Simulation summary

Ta3WO6 (#146), vanadium on the tantalum site (site 3 of 3), substitution level 1/12 by r2SCAN (remark: doubtful: the cells may differ in a second way, such as a distortion that only some of them made, so their differences needn't come from the stated change) => density of states N(E) averaged over approximately EF ± 0.4 eV 0.254 states/eV per atom
famatinite Cu3SbS4 (#121), point defect Cd(Sb), substitution level 1/4 by MS1 => density of states N(E) averaged over approximately EF ± 0.4 eV 0.439 states/eV per atom
Mg6AuGa (I4/mmm), (100) surface, 9.8 Å film by r2SCAN => density of states N(E) averaged over approximately EF ± 0.2 eV 0.336 states/eV per atom
Au2AgZn (R-3m) by SevenNet-l3i5 (machine-learned potential) => compression modulus 117 GPa
In2CuMnS4 (#121), point defect Zn(In), substitution level 1/8 by r2SCAN (remark: doubtful: the cells may differ in a second way, such as a distortion that only some of them made, so their differences needn't come from the stated change) => density of states N(E) averaged over approximately EF ± 0.4 eV 0.209 states/eV per atom, spin polarisation of the electronic states near the Fermi level -28.24 %, net μ_spin per cell 19.3 μB
Y5Ge3 (#193) by LDA => density of states N(E) averaged over approximately EF ± 0.4 eV 0.674 states/eV per atom
NiAlNO (#129), (100) surface, 5.3 Å thin film by PBEsol => vacuum work function 4.27 eV
ordered Hf0.5Ti0.5N (#194), neutral point defect Hf(Ti), cell size N_atoms = 32 by MS-PBEl => density of states N(E) averaged over approximately EF ± 0.4 eV 0.128 states/eV per atom
Sc2Rh6B (Fm-3m), neutral B interstitial, 36-atom cell, from the pure elements by BLYP (remark: doubtful: it includes the strain energy of another functional's geometry) => defect formation enthalpy ΔHf 1.04 eV
Pd2Au2Bi, (100) film, about 14 Å thick (on the ordered crystal's own axes), with Ag for the outermost Au by PBEsol => vacuum work function 4.52 eV
NbRuNiAl (#119), neutral point defect Ru(Nb), cell size N_atoms = 32 by HSE06 => density of states N(E) averaged over approximately EF ± 0.4 eV 0.296 states/eV per atom
GeSi5 (#146), neutral point defect Si(Ge) (site 1 of 2), 48-atom supercell, Si-rich conditions by HSE06 (remark: doubtful: it includes the strain energy of another functional's geometry) => defect formation enthalpy ΔHf 0.08 eV
dicobalt boride (#140), (100) surface, 4.9 Å thin film by r2SCAN => density of states N(E) averaged over approximately EF ± 0.2 eV 0.912 states/eV per atom, spin polarisation of the electronic states near the Fermi level -74.11 %, max. atomic spin moment ms 1.713 μB
Mg3Ru2Ga3 (#189), point defect Co(Ru), substitution level 1/6 by r2SCAN+rVV10 => substitution energy E_sub 0.72 eV
ordered Mg1.5Cd0.5SnO3 (#6), point defect Cu(Sn) (4-fold site), substitution level 1/4 by r2SCAN => unit-cell parameter a 6.642 Å, lattice parameter b 4.153 Å, length of lattice vector c 6.680 Å, average distance from the impurity site to the 4 nearest atoms 1.995 Å, per-atom volume change ΔV/V0 -1.207 %
BaScAuSe3 (P21/m) by r2SCAN => mean atomic volume 25.9 Å^3/atom